Simulation summary

formula & theory & remark & minimum energy thermochemically required for the reaction at 0 K [eV] \\
\hline
the gas-phase dissociative electron attachment e⁻ + SnBr2I → SnBrI + Br⁻ & r2SCAN-D4//ωB97X-D3(BJ) & not checked against measurements & -1.61 \\
the gas-phase ion-pair formation e⁻ + Mo(allyl)(CO)2 → Mo(allyl)(CO)⁻ + CO⁺ + e⁻ & ωB97M-V//ωB97X-D3(BJ) & not checked against measurements; a ground state's spin is unsure & 15.06 \\
gas-phase dissociative ionization e⁻ + BHMeCl → BMeCl + H⁺ + 2 e⁻ & ωB97M-V//ωB97X-D3(BJ) & not checked against measurements & 17.94 \\
the gas-phase dissociative ionization e⁻ + BH2F → BHF + H⁺ + 2 e⁻ & B2GP-PLYP-D3(BJ)//ωB97X-D3(BJ) & not checked against measurements & 17.96 \\
the gas-phase dissociative electron attachment e⁻ + GeMe2(NH2)2 → GeMe(NH2)2 + CH3⁻ & CCSD(T)//ωB97X-D3(BJ) & not checked against measurements & 3.34 \\
dissociative (e,2e) reaction of gas-phase SiH3(CF3) leading to neutral SiH2(CF3) and the H⁺ ion & CCSD(T)//ωB97X-D3(BJ) & not checked against measurements & 17.56 \\
the gas-phase dissociative electron attachment e⁻ + B(SH)3 → B(SH)2 + SH⁻ & CCSD(T)//ωB97X-D3(BJ) & not checked against measurements & 2.03 \\
the gas-phase dissociative electron attachment e⁻ + HfCp(NH2)2 → Hf(NH2)2 + Cp⁻ & ωB97M-V//ωB97X-D3(BJ) & not checked against measurements; the spin-orbit correction may lower a closed shell slightly too much & 2.45 \\
dissociative (e,2e) reaction of gas-phase CH2I2 leading to neutral CHI2 and the H⁺ ion & ωB97M-V//ωB97X-D3(BJ) & - & 17.55 \\
gas-phase ion-pair formation e⁻ + MoCpBr → MoBr⁺ + Cp⁻ + e⁻ & r2SCAN-D4//ωB97X-D3(BJ) & not checked against measurements & 10.10 \\
gas-phase dissociative ionization e⁻ + GaMe(SH) → Ga(SH)⁺ + CH3 + 2 e⁻ & ωB97M-V//ωB97X-D3(BJ) & not checked against measurements & 10.00 \\
the gas-phase dissociative electron attachment e⁻ + SiH2Et → SiH2⁻ + C2H5 & r2SCAN-D4//ωB97X-D3(BJ) & not checked against measurements & 1.34 \\